In₂NTe [P4/mmm] / r²SCAN (remark: doubtful: the cell and its end members may not have kept one structure) / energy of mixing from InTe and InN in the Fm-3m structure: 851.6 meV/atom
In₄NTe₃ [Pm3̄m] / WC (remark: doubtful: it includes the strain energy of another functional's geometry) / energy of mixing from InTe and InN in the Fm-3m structure: 480.6 meV/atom